[PBEsol] W (Im-3m), Zr on W's site at the ⟨100⟩ edge dislocation, Burgers vector ⟨100⟩, line along ⟨011⟩, glide plane (011), one defect per 8.9 Å of line: bulk value of the shortest Zr bond length = 2.77 Å, Löwdin charge of Zr in the bulk = -0.08 e